Formula & System & Theory & Remark & In 1s BE shift (initial state only) vs. mean In BE of the defect-free film [eV] \\
\hline
amorphous InGaZnO$_4$ cooled from the melt at 3 K/ps & In atom (neighbours O at 2.09, 2.14, 2.19, 2.22, 2.36 and 2.52 Å; nearest metal Ga at 3.25 Å), defect-free, quenched sample 4 & DFT-r2SCAN & not checked against measurements; a learned potential made the glass & 0.19 \\